Computed values

| Compound | Space group | Method | Remark | Result |
|---|---|---|---|---|
| Mo5Ru3 | P4/mmm | HSE06 hybrid DFT | - | mean density of states in a window of roughly ±0.2 eV centred on E$_F$ 0.858 states/eV per atom |
| cubic Fe$_4$TaTi | #216 | r2SCAN+rVV10 | doubtful | mean density of states in a window of roughly ±0.2 eV centred on E$_F$ 0.695 states/eV per atom; degree of spin polarisation around E$_F$ -13.09 %; largest atomic spin magnetic moment 2.361 μB |